Calculated properties

Task: estimate the transition-state theory on r2SCAN+rVV10 result for tricarbonyl(trimethylenemethane)ruthenium adsorbed on a full inhibitor layer of hexafluoroacetylacetone (enol) (bound by Hhfac → C5HO2F6* + ½ H2; 2.8 per nm²) on bare (100) face of TiN (surface cell area 1.78 nm², p = 10 Pa) (remark: not checked against measurements; its electronic state is in doubt; with estimated vibrations).
Answer: log10 of the equilibrium fractional coverage by the intact molecule, ignoring reactions (250 °C) -10.1

Task: estimate the RPBE on r2SCAN geometries result for Ru_{Cu} in Al2Cu [I4/mcm, No. 140] (remark: not checked against measurements).
Answer: solution energy (against bulk Ru and bulk Cu) -0.85 eV

Task: estimate the a mean-field microkinetic model on r2SCAN+rVV10//rev-vdW-DF2 (worse than guessing on published processes) result for thermal ALD of molybdenum films on Mo(110) from Mo(CH2CHCHCH2)3, with H2 as the second reactant (doses: 10 Pa for 2 s then 100 Pa for 10 s, with 5 s purges) (remark: this model missed its lab check; the precursor already loosens a ligand as it lands; the model has no sink for the precursor's carbon, so any that stays limits growth; no growth of Mo, with solid MoC favoured; that may be false, as this functional puts deposition too far uphill; not yet steady).
Answer: net Mo growth per cycle (100 °C) 0.00 atoms/nm²

Q: What does PBEsol ΔSCF on r2SCAN+rVV10 geometries give for a Ga atom (bonded to 3 C, and to O of the surface) of intact adsorbed GaMe3 on α-cristobalite SiO2(101) surface with 2.4 OSi(CH3)3 and 2.4 OH groups per nm² (coverage = 0.61/nm2) (remark: its lab check passed, but had no case like this; one of several forms of this termination; its calibration, in a metal, may not carry over)?
A: The core-level Ga 2p3/2 binding energy (from the vacuum level of the adsorbate-free surface, calibrated to one measured line) is 1121.15 eV.

Task: estimate the DFT-r2SCAN result for an O atom (bonded to 2 In and 2 Zn; to 1 In and 2 Zn without the defect; 3.98 Å from the defect) at interstitial H (charge +1; as a hydroxyl; nearest metals In at 2.5 Å, In at 2.6 Å, In at 2.7 Å, In at 2.7 Å and In at 3.0 Å) in amorphous In-Ga-Zn oxide (In:Ga:Zn = 5:1:3) (remark: not checked against measurements; a learned potential made the glass; without the cell's charged background, about 0.2 eV higher per unit of positive charge; with the core hole its sign may differ).
Answer: initial-state O 1s binding-energy shift (relative to its element's mean in the defect-free film) -0.07 eV and initial-state O 1s binding-energy shift (relative to the same atom without the defect) 0.26 eV

Q: What does PBE0-D3(BJ)//ωB97X-D3(BJ) give for gaseous TeF6 (name: tellurium hexafluoride) (remark: not checked against measurements)?
A: The vertical ionization energy is 15.15 eV, the adiabatic ionization energy is 14.43 eV, the vertical electron affinity is 1.78 eV and the anion vertical detachment energy is 4.28 eV.

Task: estimate the DFT-r2SCAN result for the fcc Cu(111) / ~10 Å melt-quenched W2B / fcc Cu(111) junction (lowest-energy of 3 small samples, listed bottom to top, close-packed rows parallel, both leads aligned) (remark: a learned potential made the glass; the film has reacted with the leads).
Answer: mean Bader charge of the interlayer's W atoms 0.49 e and mean Bader charge of the interlayer's B atoms -0.92 e

Task: estimate the HSE06 on r2SCAN geometries result for an O atom (bonded to 1 In and 3 Zn; 3.10 Å from the defect) at an O vacancy (charge 0; the missing O was bonded to 1 Ga and 3 Zn; nearest metals Zn at 1.7 Å, Zn at 1.8 Å, Ga at 1.8 Å, Zn at 2.6 Å and In at 3.4 Å) in a-InGaZnO4 (remark: such values missed their lab check; a learned potential made the glass).
Answer: quadrupole coupling C_Q of ¹⁷O -1.94 MHz

Q: What does DFT (LDA) give for Mg-doped rutile TiO2 with 1 Mg replacing Ti and 1 O vacancy per 8 formula units (lowest-energy arrangement considered, -2% biaxial epitaxial strain, (001) film, space group Cm, No. 8, ideal rutile axes ordered a ≤ b) (remark: not checked against measurements; undoped rutile TiO2 comes out much too soft; includes local shifts around the defects)?
A: The mean polar displacement of Ti along a is 0.007 Å, the mean polar displacement of Ti along b is 0.007 Å and the mean polar displacement of Ti along c is 0.094 Å.

Q: What does DFT-r2SCAN give for a V_{W}-Mg_{W} pair in body-centered cubic W (minimum-energy geometry along the jump path) (remark: the same calculation in PBEsol missed its lab check)?
A: The lowest principal value of the elastic dipole (positive if it expands the crystal) is -13.3 eV, the middle principal value of the elastic dipole (positive if it expands the crystal) is -7.0 eV and the highest principal value of the elastic dipole (positive if it expands the crystal) is -7.0 eV.

Q: What does harmonic transition-state theory on rev-vdW-DF2 give for the reaction CH2CH2I* + O* → CH2ICH* + OH* on Ru(0001) (remark: this method missed its lab check on barriers; only an estimate, as no saddle converged; a reactant or product has no intact minimum)?
A: The log10 of the backward rate constant in s⁻¹ (300 °C, per site at unit coverages) is 9.7.

Q: What does transition-state theory on rev-vdW-DF2//r2SCAN+rVV10 give for the etch step *Ga + *OH + HF(g) → *Ga-F + H2O(g) (HF turning OH into H2O) on hydroxylated β-Ga2O3(010), with 5.8 terminal OH and 5.8 bridging OH per nm² (1.37 nm² surface cell) (remark: not checked against measurements; the products lie above the transition state)?
A: The log10 of the rate constant of crossing the barrier in s⁻¹ (from the adsorbed state, 25 °C) is 8.7, the log10 of the rate constant of crossing the barrier in s⁻¹ (from the adsorbed state, 250 °C) is 10.5 and the log10 of the rate constant of crossing the barrier in s⁻¹ (from the adsorbed state, 600 °C) is 11.5.

Task: estimate the rev-vdW-DF2 result for substitutional Zr at the Mo site 1.1 Å below the Si-terminated (112) surface of tetragonal MoSi2.
Answer: height of Zr above the clean surface's top atoms -0.80 Å, displacement of Zr from the lattice site 0.34 Å, distance from Zr to the nearest Si 2.65 Å, Bader charge of Zr 1.20 e and largest displacement of a host atom 0.32 Å

Q: What does HSE06 on r2SCAN geometries give for an In atom (bonded to 5 O at 2.06 to 2.29 Å) in a-In2O3 (quenched sample no. 1, free of defects) (remark: such values missed their lab check, which had only other elements; a learned potential made the glass)?
A: The quadrupole coupling C_Q of ¹¹⁵In is 402 MHz.

Q: What does scalar-relativistic PBE0 give for an isolated pair of neutral Li and Hg atoms (lowest electronic state found, relative to the separate atoms) (remark: not checked against measurements)?
A: The interaction energy (1.5 Å apart) is 6.202 eV, the interaction energy (1.6 Å apart) is 4.433 eV, the interaction energy (1.8 Å apart) is 2.227 eV, the interaction energy (2 Å apart) is 1.010 eV, the interaction energy (2.2 Å apart) is 0.376 eV and the interaction energy (2.4 Å apart) is 0.060 eV.

Q: What does r2SCAN-D4//ωB97X-D3(BJ) give for the gas-phase ion-pair formation e⁻ + SiHEt2 → SiEt2⁺ + H⁻ + e⁻ (remark: not checked against measurements)?
A: The thermochemical threshold energy at 0 K is 9.58 eV.

Q: What does r2SCAN+rVV10 give for the reaction AsH3(g) → AsH2* + H* (dissociative adsorption) at the two atoms of one dimer (bare Si and bare Si) on otherwise H-covered Si(001)-2×1 (2.36 nm² cell) (remark: not checked against measurements)?
A: The adsorption energy before reaction (negative if bound) is -0.81 eV and the reaction energy (from the separated reactants to the product) is -2.63 eV.

Task: estimate the scalar-relativistic PBE0 result for a pair of neutral Co atoms in vacuum (lowest state found, referenced to the free atoms) (remark: not checked against measurements).
Answer: interaction energy (0.25 Å apart) 7816.9 eV, interaction energy (0.3 Å apart) 5046.6 eV, interaction energy (0.35 Å apart) 3437.4 eV, interaction energy (0.4 Å apart) 2419.5 eV, interaction energy (0.45 Å apart) 1656.4 eV and interaction energy (0.5 Å apart) 1151.4 eV

Task: estimate the DFT-r2SCAN result for cubic Laves phase Pd2Sr [Fd-3m, No. 227] (relaxed using the r2SCAN functional).
Answer: ballistic conductance per area (across the (001) plane) 0.237 ×10¹⁵ S/m², ballistic conductance per area (across the (110) plane) 0.236 ×10¹⁵ S/m² and ballistic conductance per area (across the (111) plane) 0.243 ×10¹⁵ S/m²

Task: estimate the B2GP-PLYP-D3(BJ)//ωB97X-D3(BJ) result for the gas-phase dissociation AgCl(NH3) → AgCl + NH3 (remark: not checked against measurements).
Answer: bond dissociation energy at 0 K 1.30 eV

Task: estimate the RPBE//rev-vdW-DF2 result for the reaction SiCl2SiCl3* → SiCl3* + SiCl2* on Si-terminated C54-TiSi2(111) precovered with 8.8 Si per nm² (surface cell area 1.36 nm²) (remark: not checked against measurements).
Answer: reaction energy (each species adsorbed separately) -0.14 eV

Task: estimate the ωB97M-V//ωB97X-D3(BJ) result for gaseous Y(MeCp)2 (name: bis(methylcyclopentadienyl)yttrium) (remark: spin-contaminated).
Answer: change in the anion's energy on relaxing from the neutral's geometry -0.09 eV

Q: What does HSE06-D3(BJ)//r2SCAN+rVV10 give for the reaction Co* + Al(CH3)3(g) → [1 Al in Co's place, with 1 CH3 adsorbed]* + Co(CH3)2(g) at a top Co atom (originally bonded to 5 O) on CoO (100) surface, no adsorbates (1.42 nm² surface cell) (remark: not checked against measurements)?
A: The reaction energy of the conversion is -0.11 eV.

Task: estimate the PBE0-D3(BJ)//ωB97X-D3(BJ) result for the gas-phase dissociative ionization e⁻ + WF5(SMe) → WF4(SMe)⁺ + F + 2 e⁻ (remark: not checked against measurements).
Answer: thermochemical threshold energy at 0 K 12.49 eV

Q: What does DFT-r2SCAN give for regular In-O bonding site near the all-amorphous interface of Al2O3 on InGaZnO4 (2.0 Å into the amorphous InGaZnO4 from interface 1, total charge 0, reaction: In-O + H2O → In-OH + H-O) (remark: one path at one site in one model; the bonds that change differ from those named; not checked against measurements)?
A: The energy of the initial state relative to the neutral site alone and H2O in the gas is -0.24 eV, the energy of the transition state relative to the neutral site alone and H2O in the gas is 0.02 eV and the energy of the final state relative to the neutral site alone and H2O in the gas is -0.40 eV.

Task: estimate the DFT-PBEsol result for zb-GaN:Sb with Sb on 25% of cation sites (fully relaxed, single Ga36Sb12N48 SQS) (remark: not checked against measurements).
Answer: energy relative to the wurtzite phase 31.8 meV per formula unit

Task: estimate the HISS result for Pt_{Ga} in zinc-blende GaAs (N↑ − N↓ equivalent to 2 μB at q = +1 and 3 μB at q = 0) (remark: the spin is unsure; from an extrapolated curve; such barriers missed their lab check, and real ones can be far lower).
Answer: classical capture barrier from the configuration-coordinate curves (hole capture at charge 0) 0.02 eV

Task: estimate the r2SCAN+rVV10//rev-vdW-DF2 result for SiH3CH3* → CH3* + SiH3* on the Si-terminated ZrSi2(021) surface (c < a < b) (remark: the same calculation in rev-vdW-DF2 missed its lab check).
Answer: activation barrier from the adsorbed reactant 1.05 eV and energy of the transition state relative to the gas-phase reactant 0.58 eV

Task: estimate the scalar-relativistic Hartree-Fock result for the Al–Sr pair (neutral atoms, isolated) (lowest unrestricted SCF solution located) (remark: unlike r2SCAN's).
Answer: net number of unpaired spins (1.3 Å apart) 3, net number of unpaired spins (1.4 Å apart) 3, net number of unpaired spins (2 Å apart) 1 and net number of unpaired spins (2.2 Å apart) 1

Task: estimate the r2SCAN+rVV10 result for the reaction Si-N + HBr → Si-Br + H-N of one molecule with one Si-N bond in hydrogenated amorphous silicon nitride (SiN:H) with 20% H (modelled as Si44N62H26) (at one 1.74 Å bond picked for a low transition state, with the attacked Si bonded to 4 N, and the leaving N to 1 H and 2 Si at angles of 115° and 124° to the bond, in the product) (remark: the glass is a bond-switching model; the molecule falls apart with no barrier; the attacked bond doesn't fully break).
Answer: distance from the attacked Si to the leaving N 1.96 Å, distance from the attacked Si to the molecule's Br 2.53 Å, distance from the molecule's Br to the transferred H 2.52 Å and distance from the leaving N to the transferred H 1.03 Å

Task: estimate the rev-vdW-DF2 result for the bond scission of adsorbed POF3 that gives PF3* and O* on rhodium (111).
Answer: O-P distance in the transition state (breaking bond) 2.14 Å, magnitude of the transition state's imaginary frequency (rigid slab) 200 cm-1, net Bader charge on the adsorbate in the transition state -0.62 e and zero-point correction to the forward barrier -0.02 eV

Q: What does PBE0-D3(BJ)/SMD//B3LYP-D4 give for aqueous Si–N bond cleavage in Si(OH)3-NHSiH3 (Si3N4 cluster model) by H2O with the assistance of H3PO4 (extra explicit waters: 3, etchant: 1 M, mechanism: associative) (remark: this method missed its lab check; the change with temperature is unreliable; ωB97M-V's Si-N barriers are far below those from measured etch rates)?
A: The log10 of the Eyring rate per bond in s⁻¹ (80 °C, 1 mol/L of etchant) is 5.1 and the log10 of the Eyring rate per bond in s⁻¹ (160 °C, 1 mol/L of etchant) is 4.5.